Simulation summary

1. SiHCl3 adsorbed on Ir(111), with a quarter layer of O in fcc hollows (2×2), coverage 0.98 per nm², intact: rev-vdW-DF2 (remark: not checked against measurements; partly dissociated, with a bond stretched by over 18%; at best metastable, as a reacted form is lower in r2SCAN+rVV10) binding energy to the surface (negative if bound) -1.13 eV
2. the gas-phase reaction Ru(chd)(CO)2 + Si(CH3)(OSiH3)3 → Ru(Si(OSiH3)3)(CH3)(chd)(CO)2, second reactant: a molecular model of a methyl; surface modeled: a low-k organosilicate; chd: 1,3-cyclohexadiene: r²SCAN-D4//ωB97X-D3(BJ) (remark: not checked against measurements) H(TS) − H(separated reactants) at 298 K on the singlet (S = 0) surface 38.1 kJ mol⁻¹
3. cubic nickel disilicide (NiSi$_2$) (space group Fm$\bar{3}$m), randomly distributed substitutional Si on Ni sites, 36% of Ni sites, equivalent to 12.1 per 100 total lattice sites, no thermal vibrations, isotropic average: PBEsol + Kubo-Greenwood (remark: not checked against measurements; the lattice partly rebuilt itself on relaxing; a cell changed shape, which a film might not allow) electrical resistivity in the T → 0 limit 109 μΩ·cm, residual resistivity per unit defect concentration 9.0 μΩ cm per % of sites
4. Sc-substituted m-phase HfO$_2$ (P21/c) with a Sc cation fraction of 6.25% and a compensating O-vacancy fraction of 1.56%, in-plane cell vectors of the polar phase's (111) plane scaled by +1% biaxial strain, own orientation of lowest energy, one special quasi-random Hf$_{30}$Sc$_2$O$_{63}$ cell: PBEsol (remark: not checked against measurements) pseudocubic lattice parameter, shortest axis 4.910 Å, second-longest pseudocubic lattice parameter 5.069 Å, largest pseudocubic lattice parameter 5.272 Å
5. a-TiO$_2$ with a surface OH coverage of 4.1 per nm², aniline adsorbed, lateral cell area: 1.46 nm²: r²SCAN+rVV10 (remark: one patch of a glass that a learned potential made) change in the cell's dipole moment on adsorption (positive if its positive end points outward) 0.27 e Å, zero-point energy correction to the adsorption energy 0.08 eV, harmonic entropy change of adsorption, ΔS$_{ads}$(250 °C, 1 bar) -187 J/(mol K)
6. the reaction Si2H6* → SiH3SiH2* + H* on Si-terminated C54-TiSi2(111) precovered with 10.3 Cl per nm², 1.36 nm² cell: r²SCAN+rVV10//rev-vdW-DF2 (remark: not checked against measurements; the surface itself rearranges; the layer rearranges into a lower form than its reference; an adsorbed state may be short-lived; it may split as it lands; the layer rearranges into a higher form than its reference, and a lower one may exist; the layer has a lower arrangement that the search missed; may include a further rebuilding of the surface) energy change of the surface reaction, each species adsorbed on its own -0.40 eV
7. hydrogenation of hfac* by H$_2$O$_2$* to hfacH* and OOH* on Rh(111), Hhfac: hexafluoroacetylacetone (enol), hfac: hexafluoroacetylacetonate: rev-vdW-DF2 O-H separation at the saddle point for the dissociating bond 1.32 Å, length of the forming O-H bond in the transition state 1.15 Å, modulus of the imaginary harmonic frequency of the transition structure on a rigid slab 729 cm-1, net Bader charge of the adsorbate at the transition state -1.16 e, E$_{ZPE}$(TS) − E$_{ZPE}$(IS) -0.08 eV
8. tetragonal indium (In) (space group I4/mmm), (001) cleavage, body-centred tetragonal structure, cut between atomic planes 2.52 Å apart: r2SCAN (remark: in r2SCAN the structure is unstable, or nearly so, even before it's strained) broken-bond density 38.4 per nm², elastic stiffness C′_33 (x′_3 along the plane normal) 46 GPa
9. *AlBr$_3$ → *AlBr$_2$ + *Br over Mo(110): r²SCAN+rVV10//rev-vdW-DF2 (remark: the same calculation in rev-vdW-DF2 missed its lab check; the barrier may be too low, as DFT didn't follow the whole path; no saddle, as the path falls straight to the products; a reactant or product has no intact minimum) E$_{max}$(proposed path) − E(gas-phase reactant) -3.16 eV
10. amorphous SiO$_2$ after drying, with 1.4 free OH/nm² and exposed, strained Si centers, B atom (in BCl2; bonded to 2 Cl, and to O of the surface) of reacted BCl3 (split into BCl2 (on O) and Cl (on Si)), adsorbed at a surface density of 0.69 × 10¹⁴ per cm²: HSE06 ΔSCF on r²SCAN+rVV10 geometries (remark: not checked against measurements; one small patch, and a learned potential made the glass; the surface is metastable, as it has a lower form; other products may be lower) E$_B$(B 1s) − E$_B$(B 1s of B bonded to 3 Cl in gas-phase BCl$_3$) -0.74 eV
11. isolated neutral Cl–Br atom pair, lowest-energy state found, with respect to the isolated atoms: scalar-relativistic CCSD(T) (remark: not checked against measurements) interatomic potential at 0.4 Å 2168.3 eV, interatomic potential at 0.45 Å 1602.5 eV, interatomic potential at 0.5 Å 1174.0 eV, interatomic potential at 0.6 Å 651.7 eV, interatomic potential at 0.7 Å 395.9 eV, interatomic potential at 0.8 Å 256.9 eV
12. the sublimation 1/2 Al2(StBu)6(s) → AlC12H27S3(g), molecular crystal, space group P-1, 1 formula unit per primitive cell, an ordered model of a disordered crystal: r²SCAN+rVV10//rev-vdW-DF2 (remark: the same calculation in rev-vdW-DF2 missed its lab check on differences between like compounds) ΔE$_{sub}$ (static, no vibrations) 176.2 kJ mol⁻¹, sublimation enthalpy at 298 K from the static energy with a −2RT correction 171.3 kJ mol⁻¹
13. gas-phase reaction SiMe3(OCH2CF3) → SiMe3 + OCH2CF3: ωB97M(2)//PBE0-D3(BJ) (remark: not checked against measurements) BDE at 298 K 505.5 kJ mol⁻¹
14. 6-atom aluminum nucleus on the surface of monolayer WSe$_2$, most stable configuration found, no reaction with the surface: rev-vdW-DF2 (remark: the same calculation in r2SCAN+rVV10 missed its lab check) E$_b$/n relative to isolated adatoms (positive = attractive) 1.08 eV, binding energy of one atom to the rest of the adsorbed cluster, relative to an isolated adatom (positive if bound) 1.93 eV, energy per atom relative to the bulk metal 1.20 eV, E$_{bind}$ per atom, free-atom reference (positive = stable) 2.15 eV, energy to split into supported clusters of 4 and 2 atoms 2.45 eV, energy to split into supported clusters of 3 and 3 atoms 3.15 eV
15. polar orthorhombic (Pca21) Hf0.5Zr0.5O2 with B on 12.5% of the cation sites and compensating vacancies on 3.12% of the O sites, stress-free, one quasi-random Hf14Zr14B4O62 cell, uniform polarization reversal through the tetragonal structure: PBEsol (remark: not checked against measurements; the tetragonal structure is no minimum here, so the path may pass by others) polarisation switching barrier 98.4 meV per formula unit, ΔE between final and initial polarization states, E$_{final}$ − E$_{initial}$, with dopants kept on their original sites 12.6 meV per formula unit, P$_s$ along c (ΔP/2) 41.0 μC cm⁻²
16. amorphous form of In$_2$O$_3$, O atom (neighbours In at 2.08 Å (which has 5 O), In at 2.28 Å (6 O), In at 2.32 Å (6 O), In at 2.52 Å (6 O)), sample 2, generated by quenching, no defect introduced, smeared by 1 eV, energy axis anchored to the peak position measured for ZnO: r²SCAN with half a core hole (remark: not checked against measurements; a learned potential made the glass) O K-edge absorption intensity at the top of peak 1 of 4 (as a cross section) 0.79 Mb, peak absorption cross section at the oxygen K edge (2nd peak out of 4) 1.07 Mb, maximum cross-section of the 3rd of 4 peaks in the O K-edge absorption spectrum 1.02 Mb, O K-edge XAS intensity at the top of peak 4 of 4 (as a cross section) 0.37 Mb
17. monoclinic IGZO (InGaZnO$_4$) (space group P2/m), Li on the Zn site next to a missing O atom ($\mathrm{Li_{Zn}}$–$\mathrm{V_{O}}$), cation-ordered cell, O site with 3 In + 1 Zn neighbours and average bond length 2.12 Å, M = 1 μB at charge 0, M = 0 μB at charge -1: HSE06 + one-dimensional multiphonon theory (remark: one charge is never the lowest (negative U); such values missed their lab check badly, and real capture can be far faster) direct NMP electron capture cross section, 300 K, charge state 0 1.2e-15 cm², direct NMP electron capture cross section, 150 K, charge state 0 5.9e-17 cm², direct NMP electron capture cross section, 450 K, charge state 0 4.2e-15 cm², C$_n$ (300 K, direct multiphonon capture, defect charge q = 0 before capture) 2.9e-08 cm³/s, activation energy of the electron capture cross-section near 300 K, charge state 0 0.09 eV
18. the gas-phase dissociative electron attachment e⁻ + SiF3(NMe2) → SiF2(NMe2)⁻ + F: B2GP-PLYP-D3(BJ)//ωB97X-D3(BJ) (remark: not checked against measurements) minimum energy thermochemically required for the reaction at 0 K 5.25 eV
19. the gas-phase reaction ZnCl(NMe2) → ZnHCl + MeN=CH2: transition-state theory on ωB97M-V//PBE0-D3(BJ) (remark: not checked against measurements) decadic logarithm of k∞ in s⁻¹ at a temperature of 200 °C -7.0, decadic logarithm of k∞ in s⁻¹ at a temperature of 300 °C -3.3, decadic logarithm of k∞ in s⁻¹ at a temperature of 400 °C -0.8
20. bare Cu(110), etch step NF3(g) → F (on 2 Cu) + NF2 (on 2 Cu) (NF3 breaking its N-F bond), 1.08 nm² cell: r²SCAN+rVV10 (remark: not checked against measurements) activation barrier relative to the adsorbed state 0.08 eV, TS energy relative to separated reactants -0.28 eV, barrier height for the reverse reaction 2.67 eV, overall barrier (largest rise from any state to a later one) 0.08 eV
21. gaseous CH3CF2CH3, name: 2,2-difluoropropane: PBE0-D3(BJ)//ωB97X-D3(BJ) vertical IE 11.81 eV, adiabatic IE 10.94 eV
22. 4H-SiC(11$\bar{2}$0) with adsorbed H covering the rest of the surface, band of the Si-H stretch of SiH bonded to three C (the lower in wavenumber of 2 such; one mode per cell) at the reacting site before the step SiH4(g) → SiH3* + H* (at two bonded surface atoms (bare Si and bare C)), lateral cell size 1.1 nm²: rev-vdW-DF2 average length of the stretching bonds 1.505 Å
23. wurtzite AlN with 41.7% Sc on the cation sublattice, zero stress, single Al$_{28}$Sc$_{20}$N$_{48}$ SQS, homogeneous polarization switching via the nonpolar h-BN-like phase: r2SCAN (remark: the same calculation in r2SCAN+rVV10 missed its lab check; probably an upper bound; real films switch at far lower fields) forward intrinsic coercive field (maximum-slope estimate from the switching path) 8.5 MV/cm, intrinsic coercive field from the maximum slope of the switching path, backward 8.7 MV/cm
24. native oxide of tungsten, modeled as amorphous WO$_3$ with 4.1 OH per nm², MoCl5 adsorbed on a full inhibitor layer of butylphosphonic acid (bound by BuPO3H2 + OH* → PC4H10O3* + H2O; 1.4 per nm²), lateral cell area: 1.46 nm²: r²SCAN+rVV10 (remark: not checked against measurements; one patch of a glass that a learned potential made) molecular adsorption energy (negative if bound) -0.96 eV
25. diamond cubic Si (space group Fd-3m), Se on Si's site, net spin 0 μB at charge +2 and 1 μB at charge +1: HSE06 (remark: such values missed their lab check) Franck–Condon shift d$_{FC}$ in charge state +2, from the geometry of charge state +1 0.03 eV, Huang-Rhys parameter for charge state +2, from the relaxed geometry of charge state +1 0.76, effective phonon energy at charge +2, +2/+1 configuration coordinate 37 meV, Franck–Condon shift d$_{FC}$ in charge state +1, from the geometry of charge state +2 0.03 eV, Huang-Rhys parameter for charge state +1, from the relaxed geometry of charge state +2 0.76, effective phonon energy at charge +1, +2/+1 configuration coordinate 37 meV
26. gaseous Hf(NCO)2⁺, doublet, cation of: bis(isocyanato)hafnium: ωB97X-D3(BJ) zero-point energy 0.727 eV, lowest harmonic vibrational frequency 31 cm-1, highest harmonic vibrational frequency 2382 cm-1
27. initially unpassivated nickel (111) surface with hydrogen adsorbed to an areal density of 19.2 atoms/nm², reaction H(g) → H(surface), lateral cell area of 0.62 nm²: r²SCAN+rVV10 (remark: this method missed its lab check) integral reaction energy at this coverage, averaged from zero coverage -2.90 eV
28. a free-standing (110) film of 5 cation layers cut from polar orthorhombic (Pmn21) HfO2, indexed on a 3.4 × 5.1 × 3.8 Å cell, with 2 H2O taken up on each face per 47 Å² cell: r²SCAN+rVV10 (remark: not checked against measurements; sensitive to the arrangement of H) vertical distance from cation layer 1 to cation layer 2, counted from the face where the vacuum level is higher 2.815 Å, vertical distance from cation layer 2 to cation layer 3, counted from the face where the vacuum level is higher 2.853 Å, vertical distance from cation layer 3 to cation layer 4, counted from the face where the vacuum level is higher 2.854 Å, vertical distance from cation layer 4 to cation layer 5, counted from the face where the vacuum level is higher 2.811 Å
29. bare W(110), surface W atom (bonded to 10 W, and to Br and Hf of the adsorbate; level with the adsorbate-free surface's top heavy atom; one of 4 alike) beside reacted HfBr4 (split into Br2Hf (on W) and 2 × Br (on W)), coverage 0.88 per nm²: PBEsol ΔSCF on r²SCAN+rVV10 geometries (remark: its lab check passed, but had no case like this; other products may be lower) tungsten 4f7/2 electron binding energy below the Fermi level after calibration against a single experimental peak 31.10 eV, XPS chemical shift of W 4f7/2 from the substrate component -0.29 eV
30. an isolated pair of neutral Al and Pb atoms, lowest electronic state found, head-on collision, by centre-of-mass energy: scalar-relativistic LDA (remark: not checked against measurements; lacks spin-orbit coupling, which matters here) closest-approach distance at 1 eV 1.914 Å, closest-approach distance at 3 eV 1.805 Å, closest-approach distance at 10 eV 1.597 Å, closest-approach distance at 30 eV 1.346 Å, closest-approach distance at 100 eV 1.062 Å
31. amorphous Si$_3$N$_4$ film surface with NH$_2$ and NH site densities of 4.3 and 4.3 nm⁻², respectively, reaction N-H* + Ru(EtCp)2 → N-Ru(EtCp)* + EtCpH (Ru(EtCp)2 = bis(ethylcyclopentadienyl)ruthenium) at a full inhibitor layer of benzoic acid (bound by PhCOOH + NH2* → C7H5O2* + NH3; 4.3 per nm²), lateral cell area 1.16 nm², under 10 Pa of gas: transition-state theory on HSE06-D3(BJ)//r²SCAN+rVV10 (remark: not checked against measurements; from a constrained structure, not a true saddle; its edge-sharing tetrahedra may be unusually reactive; one patch of a glass that a learned potential made; the slab has a lower form; with estimated vibrations) Arrhenius activation energy for reaction from the adsorbed state (250 °C) 10.21 eV, log10 of the first-order rate constant for reaction of the adsorbed species, in s⁻¹, at 250 °C -85.4, log10 of the reaction probability at 250 °C -97.5
32. Ti(0001) with 3.4 F/nm² on the terrace, etch step *TiF2 + *F → TiF3(g) (the Ti is an adatom, and takes F from the terrace), lateral cell area of 1.19 nm²: rev-vdW-DF2//r²SCAN+rVV10 (remark: not checked against measurements; a higher saddle may lie on the way; its electronic state is in doubt; r2SCAN+rVV10's magnetism here may be an artefact; the saddle may be that of another motion) barrier height 0.58 eV, barrier for the reverse step, starting from an intermediate 0.43 eV